First-principles data

HgZnSeS (Cc, no. 9) by WC (remark: doubtful: it includes the strain energy of another functional's geometry) -> energy of mixing from HgZnS2 and HgZnSe2 in the I-42d structure 3.317 meV/atom